Simulation summary

charge-compensated La/Ga co-doped polar orthorhombic ZrO<sub>2</sub> (Pca2_1) with La on 3.12% and Ga on 3.12% of cation sites and vacancies on 1.56% of O sites, stress-free, single Zr<sub>30</sub>LaGaO<sub>63</sub> special quasirandom structure, collective polarization reversal through the nonpolar tetragonal intermediate | HSE06 on r²SCAN+rVV10 geometries | calculated E<sub>g</sub> (at the transition state) 5.05 eV